Simulation summary

| Formula | Symmetry | Functional | Energy of formation [eV per atom] |
|---|---|---|---|
| SnSb2Se3S | Immm | r²SCAN+rVV10 | -0.21 |
| tetragonal CaCoSi | P4/nmm | r²SCAN | -0.48 |
| Mn4CN | I-4m2 | r²SCAN+rVV10 | -0.28 |
| LiSi2BN4 | I-4 | r²SCAN | -1.10 |
| orthorhombic NaVF₃ | Pnma | r²SCAN+U | -3.01 |
| Sc2FeRh4AlB2 | Pmc21 | r²SCAN | -0.84 |
| monoclinic YPd₃Bi₃ | C2/m | r²SCAN+rVV10 | -0.44 |
| monoclinic ZrNb₂O₇ | P2₁/c | r²SCAN+rVV10 | -3.18 |
| triclinic SrV₃NSe₄ | P1̄ | r²SCAN | -1.30 |
| Co2CuGe3 | Pnma | r²SCAN | -0.02 |
| cubic MnPd₇Be₈ | Pm3̄m | r²SCAN | -0.50 |
| monoclinic LiBeSc₅V₂N₈ | P2/m | r²SCAN | -1.70 |
| NaWSi2 | P21/m | r²SCAN | -0.18 |
| tetragonal Zn₂SiAs₄ | I4₁/amd | r²SCAN+rVV10 | -0.17 |
| orthorhombic GdTaB₄ | Pbam | r²SCAN | -0.66 |
| tetragonal lanthanum diiodide | I4/mmm | r²SCAN | -1.63 |